Calculated properties

Compound & System & Functional & Remark & Activation barrier (from the adsorbed state) [eV] & Transition-state energy (relative to the separated reactants) [eV] \\
\hline
H/Ge(100)-(2×1) at one H per dimer atom & reaction Ge-H* + BCl3 → Ge-Cl* + BHCl2, in-plane cell area 1.28 nm² & HSE06-D3(BJ)//r2SCAN+rVV10 & r2SCAN+rVV10 missed its lab check on barriers & 0.44 & 0.02 \\